Calculations on amorphous Sb19Ge14Se38.9Te28.1 with r2SCAN+D3 (remark: a learned potential made the glass) yield a formation energy per atom of -0.101 eV/atom.
With r2SCAN+D3, we obtain for amorphous Ge33.5Se66.5 (remark: a learned potential made the glass) a formation energy per atom of -0.174 eV/atom.
Calculations on amorphous Ge₁₈Si₁₅As₁₁Se₅₆ with r2SCAN+D3 (remark: a learned potential made the glass) yield a formation energy per atom of -0.221 eV/atom.
With DFT-r2SCAN, we obtain for amorphous Si₀.₄₄Y₀.₂₈Mg₀.₂Al₀.₀₈O₁.₂₃₉N₀.₂₅₄ (remark: a learned potential made the glass) a formation energy per atom of -2.857 eV/atom.
Calculations on amorphous 34.9Al₂O₃–32.1Y₂O₃–16.5La₂O₃–16.5SiO₂ (mol%) with DFT-r2SCAN (remark: a learned potential made the glass) yield a formation energy per atom of -3.461 eV/atom.
Calculations on amorphous Si64Al30Ti6 oxide with DFT-r2SCAN (remark: a learned potential made the glass) yield a formation energy per atom of -2.96 eV/atom.
Calculations on amorphous Sb₂₅Si₁₇Ge₁₄Se₃₄.₈Te₉.₂ with r2SCAN+D3 (remark: a learned potential made the glass) yield a formation energy per atom of -0.0951 eV/atom.
Calculations on amorphous 66.7SiO₂–24.7La₂O₃–8.7Al₂O₃ (mol%) with DFT-r2SCAN (remark: a learned potential made the glass) yield a formation energy per atom of -3.267 eV/atom.